Calculated properties

A Ta–H defect pair (Ta<sub>Hf</sub>–H<sub>i</sub>) in ordered Hf<sub>0.5</sub>Zr<sub>0.5</sub>O<sub>2</sub> (Pc, #7) (polar o-phase, (001) planes stacked Hf/Zr/Hf/Zr, q = -2) was studied in DFT (r2SCAN) (remark: such values missed their lab check, which had only other elements; the frozen core may make Hf's shifts 10 to 20% too large), where its initial-state Hf 4f BE shift vs. pristine bulk (one atom, 2.6 Å from defect center) equals -0.29 eV and its initial-state Hf 4f BE shift vs. pristine bulk (one atom, 4.7 Å from defect center) equals -0.44 eV.
An Y–vacancy defect pair (Y<sub>Hf</sub>–V<sub>O</sub>) in hafnon (HfSiO<sub>4</sub>) (q = +1) was studied in DFT (r2SCAN) (remark: such values missed their lab check, which had only other elements; the frozen core may make Hf's shifts 10 to 20% too large), where its initial-state Hf 4f BE shift vs. pristine bulk (one atom, 3.0 Å from defect center) equals 0.48 eV and its initial-state Hf 4f BE shift vs. pristine bulk (one atom, 4.8 Å from defect center) equals 0.45 eV.